Computed values

r2SCAN+rVV10 predicts that a-HfO2 (6.7 OH/nm²) with 5.0 HF/nm² adsorbed (1.20 nm² surface cell) (remark: a rebuilt layer, which a real surface needn't reach; from a provisional projection; one patch of a glass that a learned potential made) has a ⟨ICOHP⟩ of F–Hf bonds, added F bound to 1 Hf of -5.67 eV and an average F–Hf ICOBI of added F atoms coordinated to 1 Hf of 0.62.